Mn7O8(AsO4) (F-43m), double counting: following, kelvin: 600
functional: PBEsol+DMFT at 600 K
magnetic ions' share of the states at the poorer edge of the gap by DMFT, taken as 0 if there is no gap or a wide band sets it: 0.0 %
mean lasting moment of the Mn atoms by DMFT: 4.2 μB

As<sub>2</sub>Be<sub>2</sub>Ca (P-3m1)
functional: the RPA on formation and cohesion (on PBEsol's orbitals)
cohesive energy by the RPA: 3.44 eV per atom

Cu<sub>3</sub>Sb<sub>4</sub>Y<sub>3</sub> (I-43d)
functional: PBE
volume: 22 Å³ per atom

Ge2S3I2 (P-3)
functional: r2SCAN+D4
density: 3.49 g/cm³
energy above competing phases: 4 meV/atom
experiment: Ge2S3I2 (trigonal): density 3.54 g/cm³ (calculated from X-ray cell)

LaCoNi4H6 (P3m1)
functional: r²SCAN
computed band gap: 0.0 eV

CrS<sub>4</sub>V (C2/m)
functional: r²SCAN
density: 2.94 g/cm³
energy above competing phases: 105 meV/atom
cohesive energy: 4.19 eV/atom

NaNi3CoO8 (P-3m1), temperature: 300
functional: Boltzmann equation in PET-MAD, on a structure that the potential relaxed and DFT didn't
share of the lattice thermal conductivity that is tunnelling between modes at 300 K by the Boltzmann equation in a learned potential: 6 %
share of the heat-carrying phonons' scattering that is by four-phonon collisions at 300 K by the Boltzmann equation in a learned potential: 5 %
free path beyond which half of the heat is carried at 300 K by the Boltzmann equation in a learned potential: 30.1 nm
lattice thermal conductivity along a at 300 K by the Boltzmann equation in a learned potential: 42.26 W/(m K)
lattice thermal conductivity along b at 300 K by the Boltzmann equation in a learned potential: 42.26 W/(m K)
lattice thermal conductivity along c at 300 K by the Boltzmann equation in a learned potential: 1.05 W/(m K)

CuLi<sub>5</sub>Se<sub>3</sub> (Imm2)
functional: HSE06
volume: 17 Å³ per atom

AgScSe<sub>2</sub> (P2<sub>1</sub>2<sub>1</sub>2<sub>1</sub>)
functional: HSE06
computed band gap: 1.6 eV

FNbO (R3m)
functional: PBE
magnetic moment: 0.0 μB per atom

Be<sub>3</sub>O<sub>4</sub>Pb (P-62c)
functional: r²SCAN
formation energy: -2.4 eV per atom

K2HgSn (Cmcm)
functional: PBE
volume: 39 Å³ per atom